In the lab, YbZn (Pm-3m) shows a = 3.629 Å (CsCl type, 298 K).
Task: estimate the DFT-r2SCAN result for B2 YbZn (Pm-3m).
Answer: cell parameter a 3.544 Å

Task: estimate the DFT-r2SCAN result for Cu5Si10Ge2P13 (Cm) (far pair).
Answer: cell parameter a 12.05 Å, unit-cell parameter b 11.23 Å, cell parameter along the c axis 8.989 Å and shortest Ge–Ge distance 5.428 Å

Q: What does DFT-r2SCAN give for a Sb-for-Se substitution (Sb(Se)) in a sheet of ordered In0.5Ga0.5Se0.5Te0.5 (site fraction 1/9)?
A: The cell parameter a is 4.036 Å, the out-of-plane distance between the outermost atoms is 5.706 Å, the average of the 3 shortest interatomic distances from the doping site is 2.659 Å and the ΔA_atom/A_atom is -1.413 %.

Task: estimate the DFT-r2SCAN result for Se substituting for Te (5-fold site) in La4Te7 (Cmm2) (1 in 21).
Answer: cell parameter a 8.995 Å, unit-cell parameter b 8.998 Å, cell parameter along the c axis 9.196 Å, average of the 5 shortest interatomic distances from the doping site 3.212 Å and lattice volume change on a per-atom basis -0.954 %

Q: What does DFT-HSE06 give for a Cd-for-Si substitution (Cd(Si)) (6-fold site) in benitoite-type BaSi4O9 (site fraction 1/8)?
A: The cell parameter a is 6.638 Å, the cell parameter along the c axis is 9.825 Å, the average of the 6 shortest interatomic distances from the doping site is 2.146 Å and the lattice volume change on a per-atom basis is 8.994 %.

Q: What does DFT-r2SCAN give for Te substituting for Sb (next to 3 Ba and 6 K) in KBaSb (P31m) (1 in 18)?
A: The cell parameter a is 9.025 Å, the cell parameter along the c axis is 5.228 Å, the average of the 9 shortest interatomic distances from the doping site is 3.575 Å and the lattice volume change on a per-atom basis is -0.016 %.

Task: estimate the DFT-PBEsol result for trigonal ordered In0.5Al1.5NAs (P3m1).
Answer: cell parameter a 3.644 Å, cell parameter along the c axis 12.13 Å, crystallographic density D_x 4.446 g/cm^3, nearest-neighbor distance averaged over all atoms 2.162 Å and smallest interatomic separation 1.879 Å

Q: What does DFT-r2SCAN give for TiAg2 (P6/mmm)?
A: The cell parameter a is 4.657 Å, the cell parameter along the c axis is 2.705 Å, the crystallographic density D_x is 8.617 g/cm^3, the nearest-neighbor distance averaged over all atoms is 2.694 Å and the smallest interatomic separation is 2.688 Å.

Task: estimate the DFT-r2SCAN result for Ba substituting for K in K2Ag2GeS4 (Fddd) (1 in 8).
Answer: cell parameter a 6.325 Å, unit-cell parameter b 13.33 Å, cell parameter along the c axis 21.39 Å, average of the 17 shortest interatomic distances from the doping site 3.760 Å and lattice volume change on a per-atom basis 0.284 %

Task: estimate the DFT-r2SCAN result for a Se-for-P substitution (Se(P)) (site 3 of 3) in monoclinic In7NP6 (Cm) (site fraction 1/12).
Answer: cell parameter a 7.105 Å, unit-cell parameter b 28.71 Å, cell parameter along the c axis 4.115 Å, average of the 4 shortest interatomic distances from the doping site 2.735 Å and lattice volume change on a per-atom basis 1.647 %

Task: estimate the DFT-r2SCAN result for a Cd-for-Si substitution (Cd(Si)) in ringwoodite (Mg2SiO4) (doped with 12.5% cadmium).
Answer: cell parameter a 8.158 Å, average of the 4 shortest interatomic distances from the doping site 2.078 Å and lattice volume change on a per-atom basis 3.639 %

Task: estimate the DFT-r2SCAN result for an O-for-N substitution (O(N)) (site 3 of 6) in tetragonal Ta3Nb4CN6 (I4mm) (doped with 8.33% oxygen).
Answer: cell parameter a 3.085 Å, cell parameter along the c axis 31.96 Å, average of the 6 shortest interatomic distances from the doping site 2.328 Å and lattice volume change on a per-atom basis 0.613 %

Task: estimate the DFT-r2SCAN result for orthorhombic RuNi5 intermetallic (Amm2).
Answer: cell parameter a 4.094 Å, unit-cell parameter b 2.514 Å, cell parameter along the c axis 13.04 Å, crystallographic density D_x 9.761 g/cm^3, nearest-neighbor distance averaged over all atoms 2.467 Å and mean interatomic distance between nickel and its 12 nearest neighbouring atoms 2.506 Å

Task: estimate the DFT-r2SCAN result for Sn2Ge3SiN8 (R3m).
Answer: cell parameter a 5.946 Å and cell parameter along the c axis 14.74 Å

Task: estimate the DFT-r2SCAN result for As substituting for S (site 4 of 4) in Pb2SnS2Se (Pm) (1 in 8).
Answer: cell parameter a 5.968 Å, unit-cell parameter b 6.007 Å, cell parameter along the c axis 9.513 Å, average of the 6 shortest interatomic distances from the doping site 2.972 Å and lattice volume change on a per-atom basis -1.411 %

Q: What does DFT-HSE06 give for monoclinic K2H2VOF5 (C2/c)?
A: The cell parameter a is 9.829 Å, the unit-cell parameter b is 8.069 Å and the cell parameter along the c axis is 7.862 Å.